DFT results

TiSi$_{2}$ (titanium disilicide) (space group Cmcm), Rh in solid solution, Δμ$_{i}$ ≤ 0 and vacancy E$_{f}$ ≥ 0 as the only bounds on the rich limits, no limits from other compounds | PBEsol on r²SCAN geometries (remark: not checked against measurements) | equilibrium E$_{a}$ for interstitial diffusion from the ground-state site, Ti-rich: 5.31 eV | equilibrium E$_{a}$ for interstitial diffusion from the ground-state site, Si-rich: 4.30 eV
CH$_{3}$CCHC(CH$_{2}$)O–NiSi(010) adsorption system (nickel/silicon surface termination, Miller indices in the b < a < c setting) | optB88-vdW//rev-vdW-DF2 (remark: the same calculation in rev-vdW-DF2 missed its lab check) | energy of formation from CH$_{4}$(g), H$_{2}$O(g) and H$_{2}$(g): 3.44 eV
clean anatase TiO$_{2}$(101) surface, O atom (bonded to Ru, and to Ti of the surface; one of 2 alike) of intact adsorbed RuO4, areal coverage of 0.86 per square nanometer | HSE06 ΔSCF on r²SCAN+rVV10 geometries (remark: its lab check passed, but had no case like this; less sure, as electrons probably drifted into a level that the hole pulls down) | BE(O 1s) relative to E$_{vac}$ of the surface prior to adsorption (single-line experimental calibration): 538.25 eV | ΔE$_{B}$(O 1s) relative to the substrate line: 2.61 eV
bare Ir(111) surface, band of the antisymmetric C-H stretch of CH3 bonded to C (4 modes per cell) at the reacting site after the step ZnEt* → Zn* + Et* (earlier: ZnEt2 dissociates at its bond to Et), 1.0 nm² surface cell | r²SCAN+rVV10 (remark: such values missed their lab check in r2SCAN+rVV10; noisy force constants; the product may have lower forms) | ω$_{harm}$ (intensity-weighted mean): 3022 1/cm | anharmonicity-corrected wavenumber (Morse model): 2886 1/cm | harmonic frequency with H replaced by D: 2236 1/cm
Ti (titanium) (space group P6$_{3}$/mmc), unsupported 0.45-nm-thick nanosheet with (10-11) faces, made, 4 atomic layers thick, both Ti surface layers 0.37 Å above the subsurface layer as cut, current in the [1-210] direction at 300 K | RPBE on rescaled r²SCAN geometries (remark: not checked against measurements; very sensitive to the Fermi level) | ballistic conductance per width G/W at -0.2 eV relative to the Fermi level: 1.74 G₀/nm | ballistic conductance per width G/W at -0.1 eV relative to the Fermi level: 1.03 G₀/nm | ballistic conductance per width G/W at +0.1 eV relative to the Fermi level: 1.37 G₀/nm | ballistic conductance per width G/W at +0.2 eV relative to the Fermi level: 3.28 G₀/nm
alpha-quartz SiO2 (space group P3221), P on Si's site next to Zr on Si's site, charge 0, spin 1/2, about C1 symmetry, nucleus: Si with 4 O at 1.61 to 1.63 Å, 3.02 Å from the atom with the most spin | r²SCAN on HSE06 geometries (remark: this charge is never the stable one) | spin density integrated over the atom's Voronoi cell: 0.012 electrons
surface step Al(CH$_{3}$)$_{2}$Cl(ads) → Al(CH$_{3}$)Cl(ads) + CH$_{3}$(ads) on Al/Rh-terminated RhAl(110) with a preadsorbed F coverage of 11.9 nm⁻², supercell area of 1.01 nm² | harmonic transition-state theory on RPBE//rev-vdW-DF2 (remark: the surface itself rearranges; the layer rearranges into a higher form than its reference, and a lower one may exist; an adsorbed state may be short-lived; it may split as it lands; the layer has a lower arrangement that the search missed; the saddle has no imaginary mode on a rigid slab; may include a further rebuilding of the surface; may be too fast, as any rise to the separated fragments isn't counted) | log10 of the forward rate constant in s⁻¹ at 200 °C: 12.3 | log10 of the forward rate constant in s⁻¹ at 300 °C: 12.3 | log10 of the forward rate constant in s⁻¹ at 400 °C: 12.3
substrate-free ZrO$_{2}$ film with a thickness of 6 cation layers, cut parallel to the (001) plane of the polar Pca21 crystal, polar axis c, 1×2 cell, with 2 × (OH⁻ added on the positive face and H⁺ added on the negative face), doped with 1 Y for Zr and 1 interstitial H per 53 Å² cell, dopants in the middle layers | one-shot HSE06 on r²SCAN+rVV10 orbitals and geometries (remark: not checked against measurements; sensitive to the arrangement of H; the k-mesh can miss a band edge) | ionisation potential at the positive polar surface: 7.42 eV | ionization energy of the negative polar surface: 6.59 eV | χ (P⁺ surface): 2.28 eV | χ (P⁻ surface): 1.45 eV | computed electronic band gap (counting any surface states): 5.14 eV
SiBr$_{2}$CH$_{3}$(ads) → SiBrCH$_{3}$(ads) + Br(ads) on the Mo(110) surface | rev-vdW-DF2 (remark: not checked against measurements) | energy of reaction with all species adsorbed separately: -1.98 eV
β-silicon nitride, defect pair of a Hf substitutional on Si and a Hf substitutional on Si (HfSi–HfSi), charge -1, spin 1/2, about C1 symmetry, nucleus: Hf with 5 N at 1.98 to 2.79 Å, part of the defect and with the most spin, mean of 2 alike | DD-PBE0 on HSE06 geometries | spin density integrated over the atom's Voronoi cell: 0.284 electrons
O-covered Rh(111) at a coverage of 1.3 O atoms/nm², starting from the clean surface, 0.75 nm² supercell | r²SCAN+rVV10 (remark: its electronic state is in doubt; r2SCAN+rVV10's magnetism here may be an artefact; this method missed its lab check on level shifts) | work function: 5.42 eV | work function shift with respect to the unmodified surface: 0.18 eV
amorphous multicomponent oxide with In, Ga and Zn cations in a mole ratio of 3:2:1, O atom (bonded to 3 In; 3.18 Å from the defect) at an O vacancy (charge 0; the missing O was bonded to 2 In, 1 Ga and 1 Zn; nearest metals In at 1.7 Å, Ga at 1.8 Å, Zn at 2.2 Å, In at 2.4 Å and In at 3.4 Å) | LAK on r²SCAN geometries (remark: such values missed their lab check; a learned potential made the glass) | nuclear quadrupole coupling constant C_Q of ¹⁷O: 5.45 MHz
one Cd atom on freestanding single-layer graphene hosting a DV(555-777) defect, at the saddle point for penetration through the sheet | r²SCAN+rVV10 | d$_{⊥}$ from the sheet mid-plane: 0.21 Å | Bader charge of Cd: 0.88 e | atomic moment of cadmium by Hirshfeld analysis: 0.00 μ_B | net magnetic moment (spin): 0.0 μ_B | shortest Cd–C interatomic distance: 1.98 Å | deformation energy, E$_{def}$, of the 2D sheet: 9.16 eV
Ga dangling bond (backed by three As) with Ge in place of the Ga near the interface of Al2O3 on In0.5Ga0.5As(110), interface 2: lower (110) face of In$_{0.5}$Ga$_{0.5}$As abutting Al$_{2}$O$_{3}$, 0.8 Å into In$_{0.5}$Ga$_{0.5}$As | HSE06 (remark: one site in one model; a hybrid's energy for a metal is a doubtful reference; not checked against measurements) | passivation reaction energy (negative if exothermic) exchanging atoms with Ge and α-Ga (Fermi level at mid-gap of In0.5Ga0.5As): 1.10 eV
IrAl (space group Pm-3m), Hf migration by the vacancy mechanism, on Al's site, paired with a vacancy of Al | r²SCAN (remark: this method missed its lab check; the ideal crystal is unstable in this method) | Q at fixed vacancy concentration: 3.44 eV
β-ZrF$_{4}$ (100) surface, ligand transfer F* + SiCl4 → Cl* + SiFCl3, which hands Cl to a top Zr atom (originally bonded to 6 F; already with 2 Cl in place of as many F), 1.54 nm² supercell | r²SCAN+rVV10 | Cl-Zr separation at the saddle point (bond formed in the reaction): 2.54 Å | Si-F separation at the saddle point (bond formed in the reaction): 1.73 Å | r(Si-Cl) at the TS, bond broken: 2.65 Å | F-Zr distance at the transition state, a bond that the reaction breaks, shorter of two: 2.21 Å | r‡(F-Zr), longer of two cleaved bonds: 3.64 Å | ω$_{imag}$ at the TS, lower bound on its absolute value: 125 1/cm
monoclinic hafnia, defect pair of a Mg substitutional on Hf and a Sn substitutional on Hf (MgHf–SnHf), charge -1, spin 1/2, about C1 symmetry, nucleus: Sn with 7 O at 2.04 to 2.36 Å, part of the defect, 2.21 Å from the atom with the most spin | HSE06 (remark: this charge is never the stable one) | spin density integrated over the atom's Voronoi cell: -0.005 electrons | l = 0 projected spin population in the atom's PAW sphere: -0.003 electrons | spin-up minus spin-down p occupation in the atom's PAW sphere: -0.005 electrons | integrated d spin density inside the atomic PAW sphere: -0.002 electrons
interstitially incorporated O close to where the SiO$_{2}$ film meets the 4H-SiC(11-20) substrate, 0.4 Å into the amorphous SiO2 from interface 2, bonded to 1 C + 2 Si at charge 0, bonded to 2 Si at charge -2, Fermi level at the VBM of 4H-SiC, against O2 molecules | HSE06 (remark: one site in one model; not checked against measurements) | ΔE$_{f}$, charge state 0: 0.73 eV
ligand substitution reaction [Ga(C$_{6}$H$_{5}$N$_{3}$)(H$_{2}$O)$_{5}$]³⁺ + C$_{6}$H$_{5}$N$_{3}$ → [Ga(C$_{6}$H$_{5}$N$_{3}$)$_{2}$(H$_{2}$O)$_{4}$]³⁺ + H$_{2}$O in water, ligand, in any protonation state: benzotriazole | PBE0-D3(BJ)/SMD//B3LYP-D4 with 12 explicit outer waters (remark: the same calculation in ωB97M-V/SMD missed its lab check; the method's mean absolute error on like measurements is 3.3 log units) | log K for binding at 25 °C: 1.4
bare GaAs(110), band of the Ga-N stretch of N bonded to two C and Ga (mixed with the motion of the slab's own bonds; skeletal bend at N bonded to two C and Ga; the lower in wavenumber of 2 such; one mode per cell) at the reacting site after the step SiMe3(NMe2) → SiMe3* + NMe2*, 1.4 nm² cell | rev-vdW-DF2 (remark: the product may have lower forms) | average length of the bonds undergoing the stretching vibration: 1.887 Å
a-GaZnO (Ga:Zn = 1:5), Zn atom (bonded to 4 O; 2.58 Å from the defect) at interstitial H (charge +1; as a hydroxyl; nearest metals Zn at 2.4 Å, Zn at 2.5 Å, Zn at 2.6 Å, Zn at 2.6 Å and Ga at 2.8 Å) | r²SCAN (remark: such values missed their lab check; a learned potential made the glass) | ⁶⁷Zn quadrupolar coupling constant C_Q: -17.1 MHz | η (EFG): 0.84
RuSi (ruthenium monosilicide) (space group Pm-3m), Br diffusing interstitially, kick-out path with Br replacing Si, in 1 bar Br$_{2}$, treated as a dilute solid solution with no compound precipitation | RPBE + harmonic transition-state theory on rescaled r²SCAN geometries and vibrations (remark: not checked against measurements; the small cell strains the interstitial, raising its energy; the small cell strains the saddle, raising its energy; one saddle of the network is mostly a move of host atoms, with an assumed prefactor; the barrier differs much at the rougher settings that chose the path) | log₁₀[Φ/(atoms m⁻¹ s⁻¹)] at 100 °C: -135.4 | log₁₀[Φ/(atoms m⁻¹ s⁻¹)] at 400 °C: -67.2 | log₁₀[Φ/(atoms m⁻¹ s⁻¹)] at 800 °C: -35.5
germanium-I, substitutional Co (CoGe), at the measured lattice, charge -2, spin 3/2, about Td symmetry, nucleus: Ge with 1 Co at 2.35 Å and 3 Ge at 2.45 Å, 2.35 Å from the atom with the most spin, mean of 4 alike | r²SCAN on HSE06 geometries (remark: the isotropic part lacks core polarization) | a$_{iso}$(⁷³Ge): -12.3 MHz | ⁷³Ge anisotropic hf coupling A$_{aniso}$ (A∥ = A$_{iso}$ + 2A_aniso): -0.28 MHz
α-aluminum oxide (space group R-3c), interstitial Au atom ($\mathrm{Au_{i}}$), charge 0, spin 1/2, about C1 symmetry, nucleus: O with 4 Al at 1.84 to 2.10 Å, 2.68 Å from the atom with the most spin | PBEsol on HSE06 geometries (remark: this charge is never the stable one) | ¹⁷O hyperfine coupling (A$_{xx}$ + A$_{yy}$ + A$_{zz}$)/3: -43.2 MHz | anisotropic ¹⁷O hyperfine coupling constant b (A∥ = a + 2b): -3.51 MHz | nuclear quadrupole coupling constant of ¹⁷O: 2.02 MHz | spin density integrated over the atom's Voronoi cell: 0.027 electrons